grain-boundary B in bcc W, S3 (112)[1-10] symmetric tilt boundary, one solute atom per 0.74 nm² | DFT-PBEsol (remark: the same calculation in r2SCAN missed its lab check) | segregation energy from an interstitial site in bulk W (negative if bound) (most stable site) -1.64 eV